DFT results

* CaMnFeC₂ [Fdd2]: PBEsol heat of formation -0.23 eV per atom
* TiCrIrZn [F-43m], (110) surface, 4.3 Å film: PBEsol γ_surf 2.25 J/m2
* MgCuO₂ [P4/mmm]: r2SCAN-L electronic density of states near the Fermi level (within about 0.4 eV) 0.360 states/eV per atom, E_mix (ref. MgO and CuO, both Fm3̄m) -24.96 meV atom⁻¹
* BaIrPtO6 [P312], (11-20) surface, 7.9 Å film: optB88-vdW (remark: doubtful: it includes the strain energy of another functional's geometry) γ_surf 1.28 J/m2
* CaIr₂B₂ [Fddd], (010) facet, 6.9 Å film: LDA electronic density of states near the Fermi level (within about 0.2 eV) 0.410 states/eV per atom
* TaSe2 [P-6m2], Br substituting for Se (site 1 of 4), 1 in 24: optB88-vdW electronic density of states near the Fermi level (within about 0.4 eV) 0.644 states/eV per atom
* Cd₃Se₂Te [I4̄m2], neutral Se monovacancy, 30-atom cell: HSE06 calculated largest eigenvalue gap in the neighborhood of the Fermi level 1.765 eV, calculated HOMO-LUMO energy gap ΔEHL 1.765 eV
* CaLaCuSSe₂ [Cmcm], neutral Cu monovacancy, 36-atom cell: HSE06 (remark: doubtful: the run may have ended in a false, metastable or unconverged electronic or spin state) calculated largest eigenvalue gap in the neighborhood of the Fermi level 1.846 eV, calculated HOMO-LUMO energy gap ΔEHL 0.000 eV
* ordered Hg₀.₇₅Zn₀.₂₅Te [R3m]: HISS calculated Eg^dir 0.562 eV
* ordered Mg₀.₅Cd₀.₅Se [P3m1], P atom occupying a Se lattice site (site 5 of 6), 1 in 24: PBEsol (remark: doubtful: the moment doesn't fit the electron count, so bands are partly filled on this k-mesh) net spin magnetization integrated over the cell 0.702 μ_B, largest atomic spin magnetic moment 0.273 μ_B
* HfZrTi2Se8, Br substituting for Se (next to 2 Ti and 1 Zr) in a sheet, 1 in 32: GAM workfunction 5.06 eV
* LaPd4Al2 [I4/mmm]: vdW-DF2 heat of formation -0.85 eV per atom
* Rb₄PtAs₂ [R3̄m], Te atom occupying an As lattice site, 1 in 8: r2SCAN length of lattice vector a 5.879 Å, unit cell dimension c 28.46 Å, ⟨dNN⟩ at the dopant site 2.630 Å, relative change in volume per atom 1.171 %
* Ba6NO3F2 [C2/m], neutral Ba vacancy (site 2 of 2), 36-atom cell, from the pure elements: HSE06 (remark: doubtful: it includes the strain energy of another functional's geometry) defect formation enthalpy ΔHf 0.09 eV
* Sc₄AgAl₃ [Pmmm], neutral antisite Sc on the Al sublattice (site 1 of 2), 32-atom cell, from the pure elements: r2SCAN defect formation enthalpy ΔHf 1.02 eV
* V3Ni [Pm-3n], Pb substituting for V, 1 in 24: HSE06 substitutional energy 1.66 eV
* CaSc₄Se₅ [C2/m], neutral Se monovacancy (next to 6 Sc), 30-atom cell: OFR2 electronic density of states near the Fermi level (within about 0.4 eV) 0.555 states/eV per atom
* D019 Ti₃In [P6₃/mmc], Na atom occupying a Ti lattice site, 1 in 18: PET-OMAD-S (machine-learned potential) substitutional energy 1.87 eV
* Cu2MoCl6, neutral Cl vacancy in a sheet, 36-atom cell: r2SCAN net spin magnetization integrated over the cell 9 μ_B, largest atomic spin magnetic moment 1.962 μ_B
* Cs₂NaNbOF₅ [I4mm]: r2SCAN+SOC (remark: doubtful: the average over energy may be far from the value at the Fermi level itself, and can even change the other way) electronic density of states near the Fermi level (within about 0.4 eV) 0.281 states/eV per atom
* Ga5P3As2 [C2]: PET-OMat-S (machine-learned potential) average volume per atom 22.0 Å3/atom
* InGa₂P₃ [Pm], As atom occupying a P lattice site (site 6 of 6), 1 in 12: LDA (remark: doubtful: it includes the strain energy of another functional's geometry) substitutional energy 0.15 eV
* Sc2TiB6 [P6/mmm]: TM (remark: doubtful: it includes the strain energy of another functional's geometry) heat of formation -0.96 eV per atom
* MnCuIn₂ [P4/mmm]: SevenNet-0 (machine-learned potential) bulk modulus 72 GPa